Calculated properties

| Crystal | Symmetry | System | Method | Remark | Result |
|---|---|---|---|---|---|
| amorphous In-Ga mixed oxide with a molar In-to-Ga ratio of 1:1 | - | O atom (neighbours Ga at 1.96 Å (which has 5 O), In at 2.11 Å (6 O), In at 2.19 Å (6 O), In at 2.27 Å (5 O); 2.09 Å from the defect) at an O vacancy (charge 0; the missing O was bonded to 2 In and 2 Ga; nearest metals Ga at 1.3 Å, In at 1.9 Å, In at 2.2 Å, Ga at 2.6 Å and Ga at 3.6 Å), 1 eV broadening applied, energy calibrant: measured ZnO peak | LAK with a full core hole on r2SCAN geometries | not checked against measurements; a learned potential made the glass | O K-edge absorption intensity at the top of peak 1 of 3 (as a cross section) 0.85 Mb; σ_abs at O K-edge peak 2 of 3 0.77 Mb; σ_abs at the 3rd of 3 O K-edge peaks 0.68 Mb |
| a free-standing (-111) film of 6 cation layers cut from monoclinic (P21/c) Hf0.5Zr0.5O2 | - | Hf and Zr in alternate planes, with 2 H2O taken up on each face, doped with 1 Ti for Hf per 44 Å² cell, dopants in the outermost cation layer at the face with the higher vacuum level before doping | PBEsol on r2SCAN+rVV10 geometries | not checked against measurements | E_sol (from rutile TiO2, releasing m-HfO2) 0.148 eV per Ti |
| bare Si(100) p(2×2) surface with tilted dimers | - | Pt atom (bonded to 5 C, and to Si of the surface) of intact adsorbed Pt(MeCp)Me3, adsorbate coverage of 0.85 per nm² | r2SCAN ΔSCF on r2SCAN+rVV10 geometries | its lab check passed, but had no case like this; partly dissociated, with a bond stretched by over 18%; its calibration, in a metal, may not carry over; at best metastable, as a reacted form is lower; less sure for a transition metal in a compound | Pt 4f7/2 binding energy (referenced to the vacuum level of the adsorbate-free surface, calibrated to one measured line) 78.07 eV |
| free-standing graphene sheet with one Se atom on it and a V6 pore (one missing hexagon) whose 6 edge atoms are replaced by O | - | saddle-point configuration for penetration | r2SCAN+rVV10 | - | absolute height relative to the sheet midplane 0.00 Å; atoms-in-molecules (Bader) charge of the selenium atom 0.00 e; Se magnetic moment integrated in the PAW sphere 1.14 Bohr magnetons; minimum Se(guest)–O(sheet) distance 2.85 Å; largest sheet-atom displacement 0.02 Å; substrate deformation energy 0.02 eV |
| the transition state of the gas-phase protolysis Ti(N(CH3)2)4 + (CH3)3CNH2 → Ti((CH3)3CNH)(N(CH3)2)3 + HN(CH3)2 | - | singlet path | ωB97X-D3(BJ) | - | Ti···N separation in the bond undergoing cleavage 2.18 Å; Mayer bond index of the breaking Ti···N bond 0.55; H···N separation in the bond undergoing cleavage 1.32 Å; Mayer bond index of the breaking H···N bond 0.41; length of the forming Ti–N bond 2.21 Å; Mayer bond order of the forming Ti-N bond 0.54 |
| reaction intermediate for cleavage of the Sc–N bond in ScF2(H2O)-NHSc(OH)2(H2O) (ScN cluster model) by H3PO4 in aqueous solution | - | 3 further explicit waters, etchant at 1 mol/L, a path on which the metal first binds the new group; at this point: with the bond whole and a new group other than water on the metal | B3LYP-D4/C-PCM | - | Sc-N bond distance (bond to the leaving group) 2.195 Å |
| amorphous HfO2 with 6.7 OH groups/nm² | - | C atom (in C12H33HfN4; bonded to 3 H and C; one of 4 alike) of reacted Hf(NEtMe)4 (turned into C12H33HfN4 (with H from the slab, on O)), adsorbate coverage of 0.42 per nm² | r2SCAN ΔSCF on r2SCAN+rVV10 geometries | not checked against measurements; one small patch, and a learned potential made the glass; other products may be lower | C 1s binding energy shift relative to C bonded to 3 H and one C in gas-phase Hf(NEtMe)4 -0.75 eV; ΔEIS(C 1s) vs. C bonded to 3 H and C in gaseous Hf(NEtMe)4 -0.11 eV; final-state (screening) contribution to the C 1s core-level shift relative to C bonded to 3 H and C in gaseous Hf(NEtMe)4 -0.64 eV |
| HfSiO4 | No. 141 | fluorine–phosphorus complex (FO–PSi), charge -1, spin 1/2, about C1 symmetry, nucleus: O with 1 P at 1.78 Å and 2 Hf at 2.04 to 2.08 Å, 1.78 Å from the atom with the most spin | hybrid DFT (HSE06) | this charge is never the stable one; the sign means little, as η is near 1 | ¹⁷O NQCC -3.02 MHz; EFG asymmetry (Vxx − Vyy)/Vzz 0.93 |
| monoclinic Ga2O3 | - | aluminum interstitial defect (Al_i), in the q = +3 charge state | DFT (PBEsol) | - | Al-O bond length (2 nearest O atoms) 1.80 Å; Al–O bond-stretching force constant (2 nearest O neighbours) 10.9 eV/Å²; separation between aluminum and its 3rd closest neighbouring oxygen atom 1.84 Å; Al–O bond-stretching force constant k (3rd closest O atom) 8.5 eV/Å²; Al–O distance (4th nearest O atom) 1.95 Å; Al–O stretching force constant for the 4th nearest O atom 2.4 eV/Å² |
| amorphous mixed oxide of indium, gallium and zinc in the atomic proportions 1:1:2 | - | In atom (bonded to 6 O; 2.84 Å from the defect) at interstitial H (charge -1; as a hydroxyl; nearest metals Ga at 2.3 Å, Ga at 2.4 Å, In at 2.8 Å, In at 2.8 Å and Zn at 2.9 Å) | DFT (r2SCAN) | not checked against measurements; a learned potential made the glass; it may ionize in a larger cell; metals trap two of the electrons, and in HSE06 such forms are almost never as stable as charge +1; includes a lasting rearrangement of the glass; without the cell's charged background, about 0.2 eV higher per unit of positive charge; with the core hole its sign may differ | initial-state In 1s core-level binding energy shift relative to the In average in the defect-free film -0.06 eV; defect-induced initial-state shift in the In 1s binding energy of the same atom 0.02 eV |
| conversion of adsorbed Rh(acac)3 into adsorbed Rh(acac)2 plus adsorbed acac on Rh(211) covered beforehand with 0.6 CH3 per nm² | - | 1.78 nm² cell, acac: acetylacetonate | rev-vdW-DF2 | this method missed its lab check on clean surfaces' barriers; DFT didn't follow the whole path | activation energy from the adsorbed reactant 0.92 eV |
| HfF4(100) | - | reaction Hf(OH)2* + F* + H2O(g) → Hf(OH)3* + HF(g) at a top Hf atom (originally bonded to 6 F), 1.52 nm² cell | ωB97M-V//r2SCAN+rVV10 | not checked against measurements | energy change on ligand uptake 0.29 eV |
| 2D Ga2Se3 monolayer of the α-In2Se3 structure type | - | in a form with sixfold metals and the middle anion off-centre, on its own relaxed lattice | DFT (LDA) | not checked against measurements; the gap closes away from the polar form, so it's sensitive to the k-mesh | energy measured from that of the polar configuration 105.20 meV per 5-atom cell |
| hydroxyl-terminated α-Al2O3(0001) (15.3 μ-OH/nm²) | - | band of the skeletal bend at CH bonded to two C and Ru (mixed with the antisymmetric Ru-C stretch of CH bonded to two C and Ru; 2 modes per cell) at the reacting site after the step O-H* + RuCp2 → O-Ru(C5H5)* + CpH, A_cell = 1.4 nm² | r2SCAN+rVV10 | not checked against measurements; the product may have lower forms | infrared intensity I⊥ (per cell, field perpendicular to the surface plane) 7.7 km/mol |
| F diffusion along the Σ19 (116)[1-10] symmetric tilt grain boundary in bcc W | - | - | DFT (r2SCAN) | this method missed its lab check | Em of the substitutional F–W vacancy pair along [1-10] 2.10 eV; Em of the substitutional F–W vacancy pair along [33-1] 3.54 eV; diffusion barrier of interstitial F along [1-10] 0.80 eV; diffusion barrier of interstitial F along [33-1] 3.26 eV |
| amorphous In-Ga mixed oxide with a molar In-to-Ga ratio of 2:1 | - | In atom (with a share of the trapped electrons; neighbours O at 2.17, 2.17, 2.24, 2.27 and 2.33 Å; H at 2.38 Å; nearest metal In at 3.09 Å; 1.96 Å from the defect) at an O vacancy holding one H (charge -1; as H on metal; the missing O was bonded to 2 In and 2 Ga; nearest metals In at 1.6 Å, In at 2.0 Å, Ga at 2.2 Å, Ga at 3.0 Å and Ga at 3.3 Å) | HSE06 on r2SCAN geometries | such values missed their lab check, which had only other elements; a learned potential made the glass; it may ionize in a larger cell; metals trap two of the electrons, and in HSE06 such forms are almost never as stable as charge +1; includes a lasting rearrangement of the glass | nuclear quadrupole interaction constant C_Q(¹¹⁵In) 176 MHz; electric-field-gradient (EFG) asymmetry η 0.70 |
| AlAs | - | oxygen–hydrogen complex (O_As–H_i), charge +2, Cs symmetry, local vibrational mode: the 3rd highest of 7, a bend or wag of H across its bond to O | HSE06 at r2SCAN's lattice | - | harmonic frequency calculated in the 64-atom host supercell with one k-point 579 cm^-1 |
| gaseous Ti(NHtBu)(OMe)3 | - | name: (tert-butylamido)trimethoxotitanium | G0W0@ωB97X-D3(BJ)//ωB97X-D3(BJ) | not checked against measurements | BE of occupied level 13 (levels counted from the highest, degeneracies grouped) 14.9 eV; BE of occupied level 14 (levels counted from the highest, degeneracies grouped) 14.9 eV; BE of occupied level 15 (levels counted from the highest, degeneracies grouped) 15.2 eV; BE of occupied level 16 (levels counted from the highest, degeneracies grouped) 15.4 eV; BE of occupied level 17 (levels counted from the highest, degeneracies grouped) 15.4 eV; BE of occupied level 18 (levels counted from the highest, degeneracies grouped) 15.9 eV |
| bare hexagonal La2O3(0001) | - | gain peak (mostly the antisymmetric C-H stretch of CH3 bonded to N; the higher in wavenumber of 2 such) in the infrared difference spectrum (after less before, reacting groups only, field normal to the surface, 20 cm-1 line width) of the step SiMe3(NMe2) → SiMe3* + NMe2*, 1.2 nm² cell | r2SCAN+rVV10 | not checked against measurements; the product may have lower forms | height-matched single-line IR intensity gained per simulation cell 10 km/mol |
| Si0.5Ge0.5(100)-(2×1):H surface (initially one H per dimer atom) with HCl added at a coverage of 4.9 nm⁻² | - | recoil ejection of SiHCl2 from the surface, one run with SiHCl2 recoiling as a unit at an initial 2.918 eV along the outward normal, bound to the surface by 1 Si–Ge bond, its Si starting 2.42 Å below the uppermost atom, 1.22 nm² supercell at 0 K | r2SCAN molecular dynamics | may be off, as the trajectory didn't conserve energy well | atomic-sphere magnetic moment of the SiHCl2 group at t = 22.79 fs 0.00 Bohr magnetons; atomic-sphere magnetic moment of the SiHCl2 group at t = 49.19 fs 0.00 Bohr magnetons; atomic-sphere magnetic moment of the SiHCl2 group at t = 82.19 fs 0.00 Bohr magnetons; atomic-sphere magnetic moment of the SiHCl2 group at t = 132.79 fs 0.35 Bohr magnetons; atomic-sphere magnetic moment of the SiHCl2 group at t = 220.79 fs 0.45 Bohr magnetons; atomic-sphere magnetic moment of the SiHCl2 group at t = 352.79 fs 0.46 Bohr magnetons |
| NbC | Fm-3m | Sb on C's site | optB86b-vdW on r2SCAN geometries | not checked against measurements | heat of solution of antimony (references: bulk Sb, diamond-phase carbon) 6.95 eV |
| TaC | No. 225 | suspended (100)-oriented film, 0.45 nm in thickness,, 2-layer slab | DFT (r2SCAN) | not checked against measurements | energy per atom relative to the bulk crystal at 0 K 0.565 eV atom⁻¹; (E − E_bulk)/A at 0 K (A the nominal surface area) 1.81 J m⁻² |
| a single W adatom on two layers of pseudomorphic Ta on Mo(110) | - | - | RPBE | the same calculation in r2SCAN+rVV10 missed its lab check on metal adatoms; the added element's arrangement is assumed | adsorption energy referenced to the isolated gas-phase atom (negative if bound) -5.653 eV |
| BN | F-43m | interstitial Au | DFT (r2SCAN) | the guest may have taken a host atom's site | nearest-neighbour Au–N distance, charge state +2 1.92 Å; nearest-neighbour Au–N distance, charge state +1 1.95 Å; nearest-neighbour Au–N distance, charge state -1 1.93 Å |
| reaction O2* → 2 O* on Si-terminated Mo3Si(110) precovered with 17.0 O per nm² | - | lateral cell area: 1.35 nm² | harmonic transition-state theory on RPBE//rev-vdW-DF2 | the layer has a lower arrangement that the search missed; the surface itself rearranges; counts from the reactant's rearranged layer; the search may have missed a lower arrangement of the layer; may include a further rebuilding of the surface; any barrier to entering the layer is left out | log10 of the reactive sticking probability at 300 °C, assuming no blocking by the layer 0.0 |
| monoclinic ZrO2 | - | tantalum–oxygen complex (Ta_Zr–O_i), charge 0, spin 1/2, about C1 symmetry, nucleus: Zr with 8 O at 2.05 to 2.39 Å, 2.19 Å from the atom with the most spin | DD-PBE0 on HSE06 geometries | this charge is never the stable one; the isotropic part lacks core polarization | ⁹¹Zr anisotropic hyperfine coupling constant b (A∥ = a + 2b) 0.45 MHz |
| amorphous mixed oxide of indium, gallium and zinc in the atomic proportions 3:2:1 | - | O atom (bonded to 2 In and 1 Ga at 1.85 to 2.15 Å), sample 6, generated by quenching, no defect introduced | DFT (r2SCAN) | such values missed their lab check; a learned potential made the glass | ¹⁷O quadrupolar coupling constant C_Q 5.33 MHz; electric-field-gradient (EFG) asymmetry η 0.22 |
| reaction cyclo[CH2CH2CHCHCH2CHCHCH]* → cyclo[CH2CHCHCH2CHCHCHCH]* + H* on Al/Cu-terminated θ-CuAl2(101) | - | - | harmonic transition-state theory on r2SCAN+rVV10//rev-vdW-DF2 | the same calculation in rev-vdW-DF2 missed its lab check on barriers | log10 of the forward rate constant in s⁻¹ at 200 °C 2.9; log10 of the forward rate constant in s⁻¹ at 300 °C 4.7; log10 of the forward rate constant in s⁻¹ at 400 °C 6.1 |
| CH3CHCHC adsorbed on Al-terminated Ni2Al3(10-11) | - | - | r2SCAN+rVV10//rev-vdW-DF2 | the same calculation in rev-vdW-DF2 missed its lab check | formation energy relative to CH4(g) and H2(g) 3.61 eV |
| arsenic-substituted AlN in the wurtzite structure at an anion-site concentration of 2.08% | - | supercell of Al48N47As, σij = 0 for all components | r2SCAN+rVV10 | this method missed its lab check | ε∞ (E ⊥ c) 4.31; high-frequency relative permittivity ε∞ along c 4.52 |
| 4H-SiC | - | aluminum–carbon complex (AlSi–CSi), 4H polytype, charge 0, spin 1/2, on the quasi-cubic site of Si and the quasi-cubic site of Si, about C1 symmetry, nucleus: C with 1 C at 1.59 Å, 2 Si at 1.94 Å and 1 Al at 2.16 Å, with the most spin | r2SCAN on HSE06 geometries | - | ∫(ρ↑ − ρ↓) dV over the atom's Voronoi cell 0.321 electrons |
| wurtzite BeO doped with 4.17% Mg on the cation sites | - | stress-free, Be46Mg2O48 SQS supercell, one configuration | HSE06 on r2SCAN+rVV10 geometries | this method missed its lab check | theoretical band-gap energy (counting any defect levels) 9.2 eV |